{"compound": "clean GaSb(110)", "system": "etch step CH2F2(g) → CH2F (on 1 Sb) + F (on 1 Ga) (CH2F2 breaking its C-F bond), cell area 1.58 nm²", "method": "transition-state theory on RPBE//r2SCAN+rVV10", "remark": "not checked against measurements", "log10 of the rate of crossing the barrier in s⁻¹ (from the gas at 1 Torr, per free site, 25 °C)": -17.9, "log10 of the rate of crossing the barrier in s⁻¹ (from the gas at 1 Torr, per free site, 250 °C)": -9.4, "log10 of the rate of crossing the barrier in s⁻¹ (from the gas at 1 Torr, per free site, 600 °C)": -4.6}
{"compound": "H/Ge(111) at a coverage of one H on every top-layer Ge atom", "system": "etch step (*Ge)SiH3 + H2O(g) → *GeH + SiH3(OH)(g) (H2O breaking the last Si-Ge back bond), cell area 1.25 nm²", "method": "transition-state theory on r2SCAN+rVV10", "remark": "this method missed its lab check on barriers", "log10 of the rate of crossing the barrier in s⁻¹ (from the gas at 1 Torr, per free site, 25 °C)": -17.4, "log10 of the rate of crossing the barrier in s⁻¹ (from the gas at 1 Torr, per free site, 250 °C)": -9.4, "log10 of the rate of crossing the barrier in s⁻¹ (from the gas at 1 Torr, per free site, 600 °C)": -5.1}
{"compound": "hydroxylated rutile SnO2(110), with 4.7 terminal OH and 4.7 bridging OH per nm²", "system": "reaction O-In(NMe2)2* + H2O → O-In(NMe2)(OH)* + HNMe2 (co-reactant's ligand exchange; following O-H* + In(NMe2)3 → O-In(NMe2)2* + HNMe2; the grafted In is bonded to one O and one OH of the surface), 1.29 nm² cell", "method": "transition-state theory on HSE06-D3(BJ)//r2SCAN+rVV10", "remark": "r2SCAN+rVV10 missed its lab check on barriers; sensitive to the slab's thickness; the products lie above the transition state; the starting fragment isn't quite the equation's", "log10 of the rate of crossing the barrier in s⁻¹ (from the gas at 1 Torr, per free site, 400 °C)": 4.7, "log10 of the rate constant of crossing the barrier in s⁻¹ (from the adsorbed state, 100 °C)": 7.1, "log10 of the rate constant of crossing the barrier in s⁻¹ (from the adsorbed state, 200 °C)": 8.4, "log10 of the rate constant of crossing the barrier in s⁻¹ (from the adsorbed state, 300 °C)": 9.2, "log10 of the rate constant of crossing the barrier in s⁻¹ (from the adsorbed state, 400 °C)": 9.8}
{"compound": "a-SiO2 with a surface fluorine concentration of 4.1 at./nm²", "system": "etch step (*O)2SiF2 + HF(g) → (*O)SiF3 + *OH (HF breaking the Si-O back bond; once the site has reacted with 1 HF), Si site with initial bond lengths Si-F 1.56, 1.57 Å and Si-O 1.60, 1.60 Å, breaking the 1.60 Å bond, 1.45 nm² cell", "method": "transition-state theory on RPBE//r2SCAN+rVV10", "remark": "r2SCAN+rVV10 missed its lab check on barriers; one patch of a glass that a learned potential made; one site of one small amorphous model; the surface is metastable, as it has a lower form", "log10 of the rate of crossing the barrier in s⁻¹ (from the gas at 1 Torr, per free site, 25 °C)": -21.5, "log10 of the rate of crossing the barrier in s⁻¹ (from the gas at 1 Torr, per free site, 250 °C)": -11.5, "log10 of the rate of crossing the barrier in s⁻¹ (from the gas at 1 Torr, per free site, 600 °C)": -6.0}
{"compound": "hydroxylated beta-Ga2O3 (010) surface with 5.8 terminal and 5.8 bridging OH groups per square nanometre", "system": "reaction O-SnMe3* + H2O → O-SnMe2(OH)* + CH4 (co-reactant's ligand exchange; following O-H* + SnMe4 → O-SnMe3* + CH4; the grafted Sn is bonded to one O of the surface), 1.37 nm² supercell", "method": "transition-state theory on rev-vdW-DF2//r2SCAN+rVV10", "remark": "r2SCAN+rVV10 missed its lab check on barriers", "log10 of the rate of crossing the barrier in s⁻¹ (from the gas at 1 Torr, per free site, 100 °C)": -5.9, "log10 of the rate of crossing the barrier in s⁻¹ (from the gas at 1 Torr, per free site, 200 °C)": -4.5, "log10 of the rate of crossing the barrier in s⁻¹ (from the gas at 1 Torr, per free site, 300 °C)": -3.6, "log10 of the rate of crossing the barrier in s⁻¹ (from the gas at 1 Torr, per free site, 400 °C)": -2.9, "log10 of the rate constant of crossing the barrier in s⁻¹ (from the adsorbed state, 100 °C)": -4.4, "log10 of the rate constant of crossing the barrier in s⁻¹ (from the adsorbed state, 200 °C)": -0.9}
{"compound": "hydrogen-passivated (2×1) reconstruction of the germanium (001) surface, outside the reaction site", "system": "reaction Ge2H6(g) → GeH3* + GeH3* (dissociative adsorption; GeH3 goes to the Ge atom and GeH3 to the P atom) at the two atoms of one dimer (bare Ge and bare P), 2.56 nm² supercell", "method": "transition-state theory on r2SCAN+rVV10", "remark": "this method missed its lab check on barriers", "log10 of the rate of crossing the barrier in s⁻¹ (from the gas at 1 Torr, per free site, 300 °C)": -1.2, "log10 of the rate of crossing the barrier in s⁻¹ (from the gas at 1 Torr, per free site, 400 °C)": -0.6, "log10 of the rate of crossing the barrier in s⁻¹ (from the gas at 1 Torr, per free site, 500 °C)": -0.3, "log10 of the rate constant of crossing the barrier in s⁻¹ (from the adsorbed state, 300 °C)": 6.9, "log10 of the rate constant of crossing the barrier in s⁻¹ (from the adsorbed state, 400 °C)": 7.7, "log10 of the rate constant of crossing the barrier in s⁻¹ (from the adsorbed state, 500 °C)": 8.3}
{"compound": "bixbyite In2O3(111) ALD starting surface with 3.4 bridging hydroxyls (OH) per nm²", "system": "reaction OH* + N2H4 → NHNH2* + H2O (surface group's replacement), 1.78 nm² supercell", "method": "transition-state theory on rev-vdW-DF2//r2SCAN+rVV10", "remark": "not checked against measurements; the barrier may be largely the molecule's release from another site; the products lie above the transition state", "log10 of the rate of crossing the barrier in s⁻¹ (from the gas at 1 Torr, per free site, 300 °C)": 4.8, "log10 of the rate of crossing the barrier in s⁻¹ (from the gas at 1 Torr, per free site, 400 °C)": 4.3, "log10 of the rate constant of crossing the barrier in s⁻¹ (from the adsorbed state, 100 °C)": 2.6, "log10 of the rate constant of crossing the barrier in s⁻¹ (from the adsorbed state, 200 °C)": 4.9, "log10 of the rate constant of crossing the barrier in s⁻¹ (from the adsorbed state, 300 °C)": 6.5, "log10 of the rate constant of crossing the barrier in s⁻¹ (from the adsorbed state, 400 °C)": 7.5}
{"compound": "β-ZrF4(-111)", "system": "ligand transfer F* + SiBr4 → Br* + SiFBr3, which hands Br to a top Zr atom (originally bonded to 6 F), 1.80 nm² cell", "method": "transition-state theory on RPBE//r2SCAN+rVV10", "remark": "r2SCAN+rVV10 missed its lab check on barriers", "log10 of the rate of crossing the barrier in s⁻¹ (from the gas at 1 Torr, per free site, 150 °C)": -18.0, "log10 of the rate of crossing the barrier in s⁻¹ (from the gas at 1 Torr, per free site, 250 °C)": -14.6, "log10 of the rate of crossing the barrier in s⁻¹ (from the gas at 1 Torr, per free site, 350 °C)": -12.3}
{"compound": "GaN(10-10) with each surface Ga terminated by one F and each surface N by one H", "system": "etch step *NH + HI(g) → I (on 1 Ga) + *NH-H (HI splitting its H-I bond), cell area 0.99 nm²", "method": "transition-state theory on RPBE//r2SCAN+rVV10", "remark": "not checked against measurements", "log10 of the rate of crossing the barrier in s⁻¹ (from the gas at 1 Torr, per free site, 25 °C)": -36.0, "log10 of the rate of crossing the barrier in s⁻¹ (from the gas at 1 Torr, per free site, 250 °C)": -19.6, "log10 of the rate of crossing the barrier in s⁻¹ (from the gas at 1 Torr, per free site, 600 °C)": -10.7}
{"compound": "fluorinated (10-10)-oriented wurtzite ZnO, fluorine areal density 11.9×10¹⁴ cm⁻²", "system": "ligand transfer F* + SiF3Cl → Cl* + SiF4, which hands Cl to a top Zn atom (originally bonded to 4 F and 1 O), 1.34 nm² supercell", "method": "transition-state theory on ωB97M-V//r2SCAN+rVV10", "remark": "r2SCAN+rVV10 missed its lab check on barriers; a higher saddle may lie on the way; other bonds change too; the saddle covers only a later part of the step; the saddle may be that of another motion; the surface is metastable, as it has a lower form", "log10 of the rate of crossing the barrier in s⁻¹ (from the gas at 1 Torr, per free site, 150 °C)": 2.4, "log10 of the rate of crossing the barrier in s⁻¹ (from the gas at 1 Torr, per free site, 250 °C)": 1.7, "log10 of the rate of crossing the barrier in s⁻¹ (from the gas at 1 Torr, per free site, 350 °C)": 1.3, "log10 of the rate constant of crossing the barrier in s⁻¹ (from an intermediate, 150 °C)": 5.8, "log10 of the rate constant of crossing the barrier in s⁻¹ (from an intermediate, 250 °C)": 7.3, "log10 of the rate constant of crossing the barrier in s⁻¹ (from an intermediate, 350 °C)": 8.3}
{"compound": "clean m-ZrO2(001)", "system": "etch step CH3Cl(g) → CH3 (on 1 O) + Cl (on 2 Zr) (CH3Cl breaking its C-Cl bond), 1.07 nm² supercell", "method": "transition-state theory on RPBE//r2SCAN+rVV10", "remark": "not checked against measurements; the surface is metastable, as it has a lower form", "log10 of the rate of crossing the barrier in s⁻¹ (from the gas at 1 Torr, per free site, 250 °C)": -15.6, "log10 of the rate of crossing the barrier in s⁻¹ (from the gas at 1 Torr, per free site, 600 °C)": -8.3}
{"compound": "bare InN(10-10) surface", "system": "reaction CBr4(g) → CBr3* + Br* (dissociative adsorption; CBr3 goes to the In atom and Br to the N atom) at two bonded surface atoms (bare In and bare N), 1.61 nm² supercell", "method": "transition-state theory on RPBE//r2SCAN+rVV10", "remark": "r2SCAN+rVV10 missed its lab check on barriers", "log10 of the rate of crossing the barrier in s⁻¹ (from the gas at 1 Torr, per free site, 400 °C)": -3.2, "log10 of the rate of crossing the barrier in s⁻¹ (from the gas at 1 Torr, per free site, 550 °C)": -2.3, "log10 of the rate of crossing the barrier in s⁻¹ (from the gas at 1 Torr, per free site, 700 °C)": -1.7}
{"compound": "bare Ag(111) surface", "system": "reaction N2H4 → NHNH2* + H* (dissociative adsorption), 1.15 nm² supercell", "method": "transition-state theory on r2SCAN+rVV10", "remark": "this method missed its lab check on barriers", "log10 of the rate of crossing the barrier in s⁻¹ (from the gas at 1 Torr, per free site, 100 °C)": -9.0, "log10 of the rate of crossing the barrier in s⁻¹ (from the gas at 1 Torr, per free site, 200 °C)": -6.5, "log10 of the rate of crossing the barrier in s⁻¹ (from the gas at 1 Torr, per free site, 300 °C)": -4.7, "log10 of the rate of crossing the barrier in s⁻¹ (from the gas at 1 Torr, per free site, 400 °C)": -3.5, "log10 of the rate constant of crossing the barrier in s⁻¹ (from the adsorbed state, 100 °C)": -7.5, "log10 of the rate constant of crossing the barrier in s⁻¹ (from the adsorbed state, 200 °C)": -3.1}
{"compound": "OH-covered a-Ta2O5 with 4.7 OH nm⁻²", "system": "reaction O-Zr(NMe2)3* + H2O → O-Zr(NMe2)2(OH)* + HNMe2 (co-reactant's ligand exchange; following O-H* + Zr(NMe2)4 → O-Zr(NMe2)3* + HNMe2; the grafted Zr is bonded to two O and one OH of the surface), 1.27 nm² supercell", "method": "transition-state theory on RPBE//r2SCAN+rVV10", "remark": "r2SCAN+rVV10 missed its lab check on barriers; a higher saddle may lie on the way; one patch of a glass that a learned potential made; the reference surface relaxed to a lower form; the starting fragment isn't quite the equation's", "log10 of the rate of crossing the barrier in s⁻¹ (from the gas at 1 Torr, per free site, 100 °C)": -5.0, "log10 of the rate of crossing the barrier in s⁻¹ (from the gas at 1 Torr, per free site, 200 °C)": -3.4, "log10 of the rate of crossing the barrier in s⁻¹ (from the gas at 1 Torr, per free site, 300 °C)": -2.4, "log10 of the rate of crossing the barrier in s⁻¹ (from the gas at 1 Torr, per free site, 400 °C)": -1.7, "log10 of the rate constant of crossing the barrier in s⁻¹ (from the adsorbed state, 100 °C)": -0.3, "log10 of the rate constant of crossing the barrier in s⁻¹ (from the adsorbed state, 200 °C)": 2.4}
{"compound": "monoclinic HfO2(-111) hydroxylated to 2.3 terminal OH/nm² and 2.3 bridging OH/nm²", "system": "reaction O-H* + Si2H6 → O-SiH3* + SiH4 (first ligand exchange), cell area 1.31 nm²", "method": "transition-state theory on r2SCAN+rVV10", "remark": "this method missed its lab check on barriers", "log10 of the rate of crossing the barrier in s⁻¹ (from the gas at 1 Torr, per free site, 100 °C)": -0.4, "log10 of the rate of crossing the barrier in s⁻¹ (from the gas at 1 Torr, per free site, 200 °C)": -0.2, "log10 of the rate of crossing the barrier in s⁻¹ (from the gas at 1 Torr, per free site, 300 °C)": 0.0, "log10 of the rate of crossing the barrier in s⁻¹ (from the gas at 1 Torr, per free site, 400 °C)": 0.1, "log10 of the rate constant of crossing the barrier in s⁻¹ (from the adsorbed state, 100 °C)": 1.8, "log10 of the rate constant of crossing the barrier in s⁻¹ (from the adsorbed state, 200 °C)": 3.9}
{"compound": "MgCl2 (10-14)", "system": "ligand transfer Cl* + CH3COOH → CH3COO* + HCl, which hands CH3COO to a top Mg atom (originally bonded to 5 Cl), 1.56 nm² supercell", "method": "transition-state theory on HSE06-D3(BJ)//r2SCAN+rVV10", "remark": "r2SCAN+rVV10 missed its lab check on barriers; the products lie above the transition state", "log10 of the rate of crossing the barrier in s⁻¹ (from the gas at 1 Torr, per free site, 250 °C)": 3.5, "log10 of the rate of crossing the barrier in s⁻¹ (from the gas at 1 Torr, per free site, 350 °C)": 3.1, "log10 of the rate constant of crossing the barrier in s⁻¹ (from the adsorbed state, 150 °C)": 3.5, "log10 of the rate constant of crossing the barrier in s⁻¹ (from the adsorbed state, 250 °C)": 5.3, "log10 of the rate constant of crossing the barrier in s⁻¹ (from the adsorbed state, 350 °C)": 6.5}
{"compound": "clean InAs(110)", "system": "etch step CH3Cl(g) → CH3 (on 1 As) + Cl (on 1 In) (CH3Cl breaking its C-Cl bond), cell area 1.57 nm²", "method": "transition-state theory on HSE06-D3(BJ)//r2SCAN+rVV10", "remark": "not checked against measurements", "log10 of the rate of crossing the barrier in s⁻¹ (from the gas at 1 Torr, per free site, 25 °C)": -0.1, "log10 of the rate of crossing the barrier in s⁻¹ (from the gas at 1 Torr, per free site, 250 °C)": 0.8, "log10 of the rate of crossing the barrier in s⁻¹ (from the gas at 1 Torr, per free site, 600 °C)": 1.6, "log10 of the rate constant of crossing the barrier in s⁻¹ (from the adsorbed state, 25 °C)": 0.7, "log10 of the rate constant of crossing the barrier in s⁻¹ (from the adsorbed state, 250 °C)": 5.4, "log10 of the rate constant of crossing the barrier in s⁻¹ (from the adsorbed state, 600 °C)": 8.0}
{"compound": "bare GaAs(110) surface", "system": "reaction As(CH3)3(g) → As(CH3)2* + CH3* (dissociative adsorption; As(CH3)2 goes to the As atom and CH3 to the Ga atom) at two bonded surface atoms (bare Ga and bare As), 1.35 nm² supercell", "method": "transition-state theory on HSE06-D3(BJ)//r2SCAN+rVV10", "remark": "r2SCAN+rVV10 missed its lab check on barriers; a higher saddle may lie on the way; a lower path may exist", "log10 of the rate of crossing the barrier in s⁻¹ (from the gas at 1 Torr, per free site, 400 °C)": -8.9, "log10 of the rate of crossing the barrier in s⁻¹ (from the gas at 1 Torr, per free site, 550 °C)": -7.0, "log10 of the rate of crossing the barrier in s⁻¹ (from the gas at 1 Torr, per free site, 700 °C)": -5.7, "log10 of the rate constant of crossing the barrier in s⁻¹ (from the adsorbed state, 400 °C)": -6.6, "log10 of the rate constant of crossing the barrier in s⁻¹ (from the adsorbed state, 550 °C)": -3.0, "log10 of the rate constant of crossing the barrier in s⁻¹ (from the adsorbed state, 700 °C)": -0.5}
{"compound": "clean germanium (001) surface with a 2×1 reconstruction", "system": "reaction SiH2Cl2(g) → SiHCl2* + H* (dissociative adsorption; SiHCl2 goes to the Ge atom and H to the Ga atom) at the two atoms of one dimer (bare Ge and bare Ga), 2.56 nm² supercell", "method": "transition-state theory on RPBE//r2SCAN+rVV10", "remark": "r2SCAN+rVV10 missed its lab check on barriers; a lower path may exist", "log10 of the rate of crossing the barrier in s⁻¹ (from the gas at 1 Torr, per free site, 300 °C)": -6.7, "log10 of the rate of crossing the barrier in s⁻¹ (from the gas at 1 Torr, per free site, 400 °C)": -5.5, "log10 of the rate of crossing the barrier in s⁻¹ (from the gas at 1 Torr, per free site, 500 °C)": -4.6}
{"compound": "chlorinated α-Al2O3(0001) surface with 5.1 terminal Cl/nm² and 5.1 bridging OH/nm²", "system": "etch step *AlCl + HCl(g) → *AlCl-Cl + H (on 1 O) (HCl splitting its H-Cl bond), cell area 1.37 nm²", "method": "transition-state theory on rev-vdW-DF2//r2SCAN+rVV10", "remark": "not checked against measurements; a lower path may exist", "log10 of the rate of crossing the barrier in s⁻¹ (from the gas at 1 Torr, per free site, 25 °C)": -5.9, "log10 of the rate of crossing the barrier in s⁻¹ (from the gas at 1 Torr, per free site, 250 °C)": -2.5, "log10 of the rate of crossing the barrier in s⁻¹ (from the gas at 1 Torr, per free site, 600 °C)": -0.6, "log10 of the rate constant of crossing the barrier in s⁻¹ (from the adsorbed state, 25 °C)": 1.4, "log10 of the rate constant of crossing the barrier in s⁻¹ (from the adsorbed state, 250 °C)": 5.9}
{"compound": "otherwise H-covered diamond(001)-2×1", "system": "reaction H2O(g) → OH* + H* (dissociative adsorption) at the two atoms of one dimer (bare C and bare C), 1.01 nm² supercell", "method": "transition-state theory on RPBE//r2SCAN+rVV10", "remark": "r2SCAN+rVV10 missed its lab check on barriers", "log10 of the rate of crossing the barrier in s⁻¹ (from the gas at 1 Torr, per free site, 700 °C)": -3.4, "log10 of the rate of crossing the barrier in s⁻¹ (from the gas at 1 Torr, per free site, 900 °C)": -2.4, "log10 of the rate of crossing the barrier in s⁻¹ (from the gas at 1 Torr, per free site, 1100 °C)": -1.6}
{"compound": "(10-10) face of beta-Si3N4 carrying 4.5 NH2 and 4.5 NH groups per square nanometer", "system": "etch step (*N)2Si(OH)2 + H2O(g) → (*N)Si(OH)3 + *NH (H2O breaking the Si-N back bond, with a neighbouring group of the surface as the proton's relay; once the site has reacted with 1 H2O), cell area 1.32 nm²", "method": "transition-state theory on rev-vdW-DF2//r2SCAN+rVV10", "remark": "r2SCAN+rVV10 missed its lab check on barriers", "log10 of the rate of crossing the barrier in s⁻¹ (from the gas at 1 Torr, per free site, 25 °C)": -18.4, "log10 of the rate of crossing the barrier in s⁻¹ (from the gas at 1 Torr, per free site, 250 °C)": -9.5, "log10 of the rate of crossing the barrier in s⁻¹ (from the gas at 1 Torr, per free site, 600 °C)": -4.7, "log10 of the rate constant of crossing the barrier in s⁻¹ (from the adsorbed state, 25 °C)": -18.0, "log10 of the rate constant of crossing the barrier in s⁻¹ (from the adsorbed state, 250 °C)": -5.0, "log10 of the rate constant of crossing the barrier in s⁻¹ (from the adsorbed state, 600 °C)": 1.9}
{"compound": "bare AlN(10-10) surface", "system": "reaction C3H8(g) → CH(CH3)2* + H* (dissociative adsorption; CH(CH3)2 goes to the Al atom and H to the N atom) at two bonded surface atoms (bare Al and bare N), 1.23 nm² supercell", "method": "transition-state theory on r2SCAN+rVV10", "remark": "this method missed its lab check on barriers", "log10 of the rate of crossing the barrier in s⁻¹ (from the gas at 1 Torr, per free site, 1100 °C)": 1.2, "log10 of the rate of crossing the barrier in s⁻¹ (from the gas at 1 Torr, per free site, 1350 °C)": 1.4, "log10 of the rate of crossing the barrier in s⁻¹ (from the gas at 1 Torr, per free site, 1600 °C)": 1.6, "log10 of the rate constant of crossing the barrier in s⁻¹ (from the adsorbed state, 1100 °C)": 9.9, "log10 of the rate constant of crossing the barrier in s⁻¹ (from the adsorbed state, 1350 °C)": 10.4, "log10 of the rate constant of crossing the barrier in s⁻¹ (from the adsorbed state, 1600 °C)": 10.7}
{"compound": "clean m-WO3(001)", "system": "etch step SOCl2(g) → 2 Cl (each on 1 W) + SO (on 1 O) (SOCl2 breaking its S-Cl bond), 1.08 nm² supercell", "method": "transition-state theory on r2SCAN+rVV10", "remark": "not checked against measurements", "log10 of the rate of crossing the barrier in s⁻¹ (from the gas at 1 Torr, per free site, 25 °C)": 0.6, "log10 of the rate of crossing the barrier in s⁻¹ (from the gas at 1 Torr, per free site, 250 °C)": 0.3, "log10 of the rate of crossing the barrier in s⁻¹ (from the gas at 1 Torr, per free site, 600 °C)": 0.4, "log10 of the rate constant of crossing the barrier in s⁻¹ (from the adsorbed state, 25 °C)": 2.2, "log10 of the rate constant of crossing the barrier in s⁻¹ (from the adsorbed state, 250 °C)": 6.3, "log10 of the rate constant of crossing the barrier in s⁻¹ (from the adsorbed state, 600 °C)": 8.5}